Within DSH, ordered LiCl0.5I0.5 [I-42d] is found to have a theoretical band gap of 7.11 eV.
Within HSE06 hybrid DFT, Ag2ScBO4 [I-4] (+3.6% shear strain between [100] and [001]) is found to have a theoretical band gap of 2.36 eV.
TiZrGe [Ima2] was studied in r2SCAN meta-GGA, where its theoretical band gap equals 0.00 eV.
Within vdW-DF2, CIN [R3m] is found to have a theoretical band gap of 3.93 eV.
Within PBE0, Rb2NaInI4 [P2/m] (-1.5% biaxial strain in the (100) plane) is found to have a theoretical band gap of 4.12 eV.
Within DFT (PBEsol), L21 HfCo2Ga is found to have a theoretical band gap of 0.00 eV.
HfZr2TiO8 [Cmm2] was studied in HSE06 hybrid DFT, where its theoretical band gap equals 4.21 eV.
Pb2GaNbO6 [P4/mmm] was studied in r²SCAN+rVV10, where its theoretical band gap equals 1.48 eV.